DFT results

crystal & case & theory & remark & minimum eigenvalue of the elastic dipole tensor P(q = +1), electron chemical potential at the VBM (positive for a defect that expands the host) [eV] & elastic dipole tensor, middle principal component, q = +1, E$_{F}$ at VBM, positive if the defect expands the lattice [eV] & largest principal elastic dipole component, q = +1, Fermi level referenced to and set at the VBM (positive sign for lattice dilation) [eV] \\
\hline
ferroelectric orthorhombic HfO$_{2}$ & complex formed by a N-for-O substitution and an Al-for-Hf substitution (NO–AlHf), lowest formation energy configuration for each q & r2SCAN & the supercell may bias an open shell's anisotropy; not checked against measurements & 0.3 & 1.8 & 4.2 \\